With HSE06 on r2SCAN+rVV10 geometries, we obtain for HfO2 in the tetragonal P42/nmc phase with 3.12% silicon substitution on the cation sublattice (zero pressure, one Hf31SiO64 SQS) (remark: not checked against measurements) a calculated VBM–CBM gap (counting any defect levels) of 6.31 eV. With DFT-HSE06, we obtain for Sb_La in A-La2O3 (lowest-energy configuration for each charge state) (remark: not checked against measurements) a relaxation volume ΔV_rel of the +2 charge state, Fermi energy at the valence band edge of 1.6 Å^3, a relaxation volume (charge state +2, electron reservoir at the CBM) of 3.2 Å^3, a dE_f/dε_∥ ((001) biaxial strain, tension positive, charge state +2, EF = E_VBM) of 144 meV/%, a dE_f/dε for uniaxial stress ∥ [100] (ε > 0 in tension, q = +2, EF = E_VBM, min. over orientations) of 20 meV/% and an upper limit over orientations of the formation energy vs. tensile strain slope, uniaxial stress along [100], charge +2, Fermi energy at the valence band edge of 27 meV/%. With PBE0-D3(BJ)//ωB97X-D3(BJ), we obtain for gaseous SiH(NHtBu) (name: (tert-butylamido)hydridosilicon) (remark: not checked against measurements) a vertical ionisation energy (VIE) of 8.19 eV and an adiabatic IP of 7.77 eV. With ωB97M-V//ωB97X-D3(BJ), we obtain for the gas-phase dissociative ionization e⁻ + c-C4H6F2 → C4H6F⁺ (SMILES F[C]1CCC1) + F + 2 e⁻ (parent molecule: 1,1-difluorocyclobutane) a thermodynamic threshold energy at 0 K of 12.25 eV. Calculations on the gas-phase silylation Ru(CH3)Cp(CO)2 + SiH4 → Ru(SiH3)Cp(CO)2 + CH4 with ωB97M-V//ωB97X-D3(BJ) (remark: not checked against measurements; part of the path wasn't followed, so the barrier may be higher) yield an activation enthalpy at 298 K relative to the separated reactants on the singlet surface of 154.4 kJ/mol. With r2SCAN+rVV10, we obtain for interstitial H inside the layer in free-standing monolayer 2H-MoTe2 a thermodynamically stable charge state with the Fermi level at mid-gap of 1 e. With PBE0-D3(BJ)//ωB97X-D3(BJ), we obtain for gas-phase negative ion formation via e⁻ + H2NCH2CH2NH2 → NH2CHCH2NH2 + H⁻ (parent molecule: ethylenediamine) (remark: not checked against measurements) a thermodynamic threshold energy at 0 K of 3.06 eV. With DFT-r2SCAN, we obtain for the Σ = 19 (116)[1-10] symmetrical tilt GB in fcc Al (remark: not checked against measurements; a lower structure may exist) a work of decohesion to relaxed, pristine free surfaces of 1.64 J/m2. With ωB97M-V//ωB97X-D3(BJ), we obtain for gaseous Co(C2H4)⁻ (anion of: (ethylene)cobalt) (remark: a ground state's spin is unsure; spin-contaminated) a multiplicity of the electronic ground state of 3. With r2SCAN+rVV10, we obtain for the band of the bend of OH bonded to Si (mixed with the motion of the slab's own bonds; the higher in wavenumber of 2 such; 2 modes per cell) at the reacting site before the step O-H* + SiMe3Cl → O-SiMe2Cl* + CH4 on hydroxylated α-cristobalite SiO2(101) (single silanols, 4.9 OH/nm²) (1.6 nm² surface cell) (remark: not checked against measurements) an IIR per cell (E ⊥ surface) of 11 km/mol. Calculations on the reaction N-AlMe2* + N → N-AlMe(CH2)* + NH (hydrogen abstraction by a radical; following N-H* + AlMe3 → N-AlMe2* + CH4; the grafted Al is bonded to one N and one NH2 of the surface) on (10-10) face of AlN with all outermost Al singly NH2-terminated and all outermost N singly H-terminated (cell area 0.93 nm²) with HSE06-D3(BJ)//r2SCAN+rVV10 yield a calculated initial band gap Eg of the thin slab with its surface states of 4.93 eV, an energy of the slab's highest occupied state with respect to vacuum prior to reaction of -6.18 eV, a slab ε_LUMO referenced to the vacuum level (before reaction) of -1.25 eV, a calculated thin-slab band gap including surface states at the transition state of 3.34 eV, a calculated thin-slab Eg including surface states after reaction and desorption of any gaseous byproduct of 3.61 eV and a top of the slab's occupied states referenced to vacuum after the step once any gaseous product has left of -5.82 eV. With ωB97M-V/C-PCM//B3LYP-D4, we obtain for the breaking of the Ge-Si bond in a cluster model of SiGe, Ge(SiH3)(OH)2-SiH3, on reaction with HF2⁻ in the aqueous phase (3 extra explicit H2O, [etchant] = 1 M, associative pathway) (remark: this method missed its lab check; ωB97M-V's barriers for Ge and SiGe are far above those from measured etch rates) a ΔG‡(25 °C, largest rise from reactants or any earlier minimum) of 127.5 kJ/mol and a decadic logarithm of the Eyring–Polanyi rate per bond in s⁻¹ at 25 °C with etchant at 1 mol dm⁻³ of -9.5. Calculations on F adatom on the Mo(110) surface with an initial C areal density of 7.1 nm⁻² (supercell area of 1.12 nm²) with r2SCAN+rVV10//rev-vdW-DF2 (remark: the same calculation in rev-vdW-DF2 missed its lab check on clean surfaces; the surface itself rearranges; the layer has a lower arrangement that the search missed; the search may have missed a lower arrangement of the layer; may include a further rebuilding of the surface) yield an energy of adsorption (negative = exothermic) of -5.55 eV and a change in adsorbate binding energy from the clean surface (positive = weakened, negative = strengthened) of -0.41 eV. With PBEsol (partly with r2SCAN force constants) + T-matrix, we obtain for Cr_i in C (space group Fd-3m) (charge state q = 0) (remark: not checked against measurements; from a small supercell, whose images affect the defect strongly; rough, as a distortion around the defect is nearly unstable) a resonant frequency of phonon–defect scattering of 3.9 THz. With HSE06 on r2SCAN+rVV10 geometries, we obtain for the zinc-blende phase of GaN in which magnesium substitutes for 8.33% of the cations and oxygen for 8.33% of the anions (zero pressure, one Ga44Mg4N44O4 SQS) (remark: not checked against measurements) a valence-band maximum relative to that of the wurtzite phase, aligned at the anions of 0.06 eV and a CBM offset from the wurtzite phase with alignment at the anions of -0.16 eV. Calculations on the etch step (*Si)3Si• + PF5(g) → (*Si)3SiF + PF4(g) (the dangling bond taking F from PF5) on Si(111) surface with each topmost Si atom bonded to one H atom (cell area 1.15 nm²) with rev-vdW-DF2//r2SCAN+rVV10 (remark: r2SCAN+rVV10 missed its lab check on barriers; semilocal DFT tends to lower or remove radicals' barriers) yield an E(TS) − E(adsorbed reactants) of 0.55 eV, an ETS (relative to separated reactants) of 0.34 eV, a ΔE‡_rev (adsorbed products → TS) of 0.97 eV and an overall reaction barrier, taken as the greatest climb from any state to a later one on the energy profile including desorption of 0.55 eV. With PBE0-D3(BJ)/SMD//B3LYP-D4, we obtain for HF2⁻-induced rupture of the Si–H bond of SiHF2-H in aqueous media (3 extra explicit H2O, [etchant] = 1 M, associative pathway) (remark: this method missed its lab check; no saddle was found, so a constrained structure stands in for it; in ωB97M-V/SMD it lies below a neighboring minimum, so is no barrier from that side) a Gibbs energy of activation Δ‡G for TS1 measured from the isolated reactants (formation of the Si-F bond, 25 °C) of 26.8 kJ/mol. Calculations on an O atom (bonded to 1 In, 1 Ga and 2 Zn at 1.86 to 2.36 Å) in amorphous In-Ga-Zn oxide (In:Ga:Zn = 1:3:6) (defect-free, quenched sample 4) with LAK on r2SCAN geometries (remark: such values missed their lab check; a learned potential made the glass; the sign means little, as η is near 1) yield a C_Q(¹⁷O) of 1.68 MHz. With ωB97X-D3(BJ), we obtain for gaseous AlMe(OEt)⁺ (singlet, cation of: ethoxo(methyl)aluminium) a Hirshfeld partial charge on aluminum of 0.99 e, a Hirshfeld charge on the CH₃ ligand of 0.06 e and a net charge on the OC2H5 ligand from Hirshfeld population analysis of -0.05 e. With scalar-relativistic PBE0, we obtain for the Ag + Pb system (two neutral atoms in free space) (lowest-energy electronic solution found, vs. two non-interacting atoms) (remark: not checked against measurements; lacks spin-orbit coupling, which matters here) an interatomic potential energy U(r) at r = 2 Å of 2.690 eV, an interatomic potential energy U(r) at r = 2.2 Å of -0.076 eV and an interatomic potential energy U(r) at r = 2.4 Å of -1.186 eV. Calculations on In-doped wurtzite Al0.83Sc0.17N with In on 16.7% of cation sites (fully relaxed, single Al32Sc8In8N48 SQS, single domain) with DFT-HSE06 (remark: the same calculation in r2SCAN+rVV10 missed its lab check) yield a piezoelectric coefficient d33 of 9.3 pm/V, a piezoelectric coefficient d31 of -3.8 pm/V, a piezoelectric coefficient d15 of -3.5 pm/V and a d33,f piezo coefficient of a clamped thin film (c-axis direction) of 6.04 pm/V. With LAK ΔSCF on r2SCAN geometries, we obtain for a Zn atom (neighbours O at 1.97, 1.98 and 2.12 Å; H at 1.60 Å; nearest metal Zn at 2.59 Å; 1.6 Å from the defect) at interstitial H (charge -1; as H on metal; nearest metals Zn at 1.6 Å, Zn at 1.7 Å, In at 2.7 Å, In at 3.4 Å and Ga at 3.6 Å) in amorphous In-Ga-Zn oxide (In:Ga:Zn = 5:1:6) (remark: not checked against measurements; a learned potential made the glass; usually not the lowest form at this charge; includes a lasting rearrangement of the glass; without the cell's charged background, about 0.2 eV higher per unit of positive charge) an EB(Zn 2p) − ⟨EB(Zn 2p, defect-free film)⟩ of 0.16 eV. Calculations on the gas-phase dissociation SnMe2F2 → SnMe2F + F with B2GP-PLYP-D3(BJ)//ωB97X-D3(BJ) (remark: not checked against measurements) yield a dissociation energy at 0 K of 5.17 eV. Calculations on an Al atom (bonded to 3 I) of gaseous aluminium triiodide (AlI3) (gas phase, single molecule) with r2SCAN ΔSCF on r2SCAN+rVV10 geometries (remark: its lab check passed, but lacked some of these elements) yield an Al 2p3/2 core-level shift with respect to Al bound to 3 Cl atoms in gaseous AlCl3 of -0.97 eV, an initial-state term of ΔEB(Al 2p3/2) relative to Al attached to 3 Cl in AlCl3 gas of 0.03 eV and a final-state contribution to the Al 2p3/2 core-level shift relative to Al bonded to 3 Cl in gas-phase AlCl3 of -1.00 eV.